{"formula": "Cs₂Ca₂PAs", "sg": "P4mm", "case": "neutral Cs monovacancy (next to 2 As, 4 Ca, 4 Cs and 4 P), vs. pure elements, 48 atoms/cell", "xc": "DFT (LDA)", "remark": "doubtful: it includes the strain energy of another functional's geometry", "E_f [eV]": 2.5}
{"formula": "ordered CoGa₀.₂₅Al₀.₇₅", "sg": "Pmmm", "case": "neutral Al monovacancy (site 1 of 2), vs. pure elements, 32 atoms/cell", "xc": "DFT-PBEsol", "E_f [eV]": 3.3}
{"formula": "Co3Sn7", "sg": "Im-3m", "case": "neutral Sn vacancy (7-fold site), 40-atom cell, Co-rich", "xc": "SCAN+rVV10", "remark": "doubtful: it includes the strain energy of another functional's geometry", "E_f [eV]": 0.1}
{"formula": "MnS₂ (manganese disulphide)", "sg": "Pm", "case": "neutral H interstitial, supercell size: 24 atoms, chemical potential limit: Mn-rich", "xc": "vdW-DF2", "remark": "doubtful: it includes the strain energy of another functional's geometry", "E_f [eV]": 0.5}
{"formula": "Sr₃GaO", "sg": "Pm-3m", "case": "neutral Ga monovacancy, vs. pure elements, 40 atoms/cell", "xc": "DFT-PBEsol", "remark": "doubtful", "E_f [eV]": 1.2}
{"formula": "RuCo₂CuAl₄", "sg": "P4/mmm", "case": "neutral Ru monovacancy, vs. pure elements, 32 atoms/cell", "xc": "DFT-PBEsol", "E_f [eV]": 1.7}
{"formula": "Mo₄Al₃", "sg": "I4/mmm", "case": "neutral Al monovacancy (next to 4 Al and 10 Mo), supercell size: 35 atoms, chemical potential limit: Al-rich", "xc": "DFT-r2SCAN", "E_f [eV]": 3.4}
{"formula": "Al₆As₅Sb", "sg": "Pmm2", "case": "neutral Al monovacancy (site 2 of 4), vs. pure elements, 48 atoms/cell", "xc": "DFT-r2SCAN", "E_f [eV]": 4.6}
{"formula": "Rb₂TcF₆", "sg": "P-3m1", "case": "neutral Li interstitial, vs. pure elements, 27 atoms/cell", "xc": "DFT-r2SCAN", "E_f [eV]": -2.4}
{"formula": "Bi2Sb4SeTe8", "case": "neutral Se-on-Sb antisite (site 3 of 4) in a sheet, 30-atom cell, from the pure elements", "xc": "SevenNet-l3i5 (machine-learned potential)", "E_f [eV]": 0.7}
{"formula": "NaTi₅Se₈", "sg": "C2/m", "case": "neutral Na self-interstitial, vs. pure elements, 28 atoms/cell", "xc": "r2SCAN+SOC", "remark": "doubtful: it includes the strain energy of another functional's geometry", "E_f [eV]": -0.5}
{"formula": "TiNbCN", "sg": "P-6m2", "case": "neutral N-on-C antisite (next to 4 Nb and 1 Ti), 36-atom cell, from the pure elements", "xc": "MACE-MPA-0 (machine-learned potential)", "E_f [eV]": -1.4}